Computed values

| Formula | Symmetry | System | Method | Remark | Result |
|---|---|---|---|---|---|
| pristine InP(110) | - | N atom (in N2, which has no bond to the surface; bonded to N; one of 2 alike) of reacted N2O (split into N2 (with no bond to the surface) and O (on P)), coverage 0.68 per nm² | r2SCAN+rVV10 | other products may be lower | d(N–N) 1.09 angstrom; z − z(top heavy atom of the adsorbate-free surface) 2.7 angstrom |
| BN | F-43m | interstitial N, charge 0, D2 but nearly D2d symmetry | RPBE at r2SCAN's lattice | - | bond length r(N–N) in the defect center 1.275 angstrom |